Calculated properties

| Compound | Symmetry | Functional | Result |
|---|---|---|---|
| Ge2IrLaMg | I-4m2, no. 119 | DFT (r2SCAN) | field gradient Vzz (La) -0.73 ×10²¹ V/m²; field gradient's asymmetry (La) 0.00; quadrupole coupling size (La) 3.64 MHz; highest NQR line (La) 0.780 MHz; field gradient Vzz (Mg) 0.38 ×10²¹ V/m²; field gradient's asymmetry (Mg) 0.00 |
| AsCo2NSr | Cmcm, no. 63 | DFT (r2SCAN) | field gradient Vzz (N) 1.25 ×10²¹ V/m²; field gradient's asymmetry (N) 0.92; quadrupole coupling size (N) 0.618 MHz; highest NQR line (N) 0.605 MHz |
| K2PbIn2O6 | C2/m | DFT (r2SCAN) | field gradient Vzz (In) 6.95 ×10²¹ V/m²; field gradient's asymmetry (In) 0.12; quadrupole coupling size (In) 130 MHz; highest NQR line (In) 21.6 MHz |
| ClFe3O10Te3 | P21/c, no. 14 | r2SCAN+U | field gradient Vzz (Cl) -5.52 ×10²¹ V/m²; field gradient's asymmetry (Cl) 1; quadrupole coupling size (Cl) 10.9 MHz; highest NQR line (Cl) 6.29 MHz |
| BaCoN3 | C2/m | DFT (r2SCAN) | field gradient Vzz (Ba) 4.19 ×10²¹ V/m²; field gradient's asymmetry (Ba) 0.93; quadrupole coupling size (Ba) 23.9 MHz; highest NQR line (Ba) 13.6 MHz; field gradient Vzz (Co) -8.95 ×10²¹ V/m²; field gradient's asymmetry (Co) 0.44 |
| KO5PaTi | C2/c, no. 15 | DFT (r2SCAN) | field gradient Vzz (Ti) -1.68 ×10²¹ V/m²; field gradient's asymmetry (Ti) 0.55; quadrupole coupling size (Ti) 10.0 MHz; highest NQR line (Ti) 2.08 MHz |
| GdCdSn2 | P4/mmm | DFT (r2SCAN) | field gradient Vzz (Sn) 19.2 ×10²¹ V/m²; field gradient's asymmetry (Sn) 0.43 |
| FLiN3Sr2Ta | Pbca, no. 61 | DFT (r2SCAN) | field gradient Vzz (Li) -0.21 ×10²¹ V/m²; field gradient's asymmetry (Li) 0.50; quadrupole coupling size (Li) 0.204 MHz; highest NQR line (Li) 0.106 MHz; field gradient Vzz (Ta) -22.4 ×10²¹ V/m²; field gradient's asymmetry (Ta) 0.41 |
| Fe4NiRh5 | P4/mmm, no. 123 | DFT (r2SCAN) | field gradient Vzz (Ni) -12.6 ×10²¹ V/m²; field gradient's asymmetry (Ni) 0.00; quadrupole coupling size (Ni) 49.3 MHz; highest NQR line (Ni) 24.7 MHz |
| Au5SnGe | P4/mmm | DFT (r2SCAN) | field gradient Vzz (Sn) -5.65 ×10²¹ V/m²; field gradient's asymmetry (Sn) 0.00; field gradient Vzz (Ge) 6.76 ×10²¹ V/m²; field gradient's asymmetry (Ge) 0.00; quadrupole coupling size (Ge) 32.0 MHz; highest NQR line (Ge) 5.34 MHz |
| F2Gd2OSe | P63/m, no. 176 | DFT (r2SCAN) | field gradient Vzz (O) 1.18 ×10²¹ V/m²; field gradient's asymmetry (O) 0.19; quadrupole coupling size (O) 0.733 MHz; highest NQR line (O) 0.218 MHz; field gradient Vzz (Se) -4.70 ×10²¹ V/m²; field gradient's asymmetry (Se) 0.72 |
| Mg2Pt3Au3 | Pmmm | DFT (r2SCAN) | field gradient Vzz (Mg) 0.49 ×10²¹ V/m²; field gradient's asymmetry (Mg) 0.87; quadrupole coupling size (Mg) 2.34 MHz; highest NQR line (Mg) 0.632 MHz |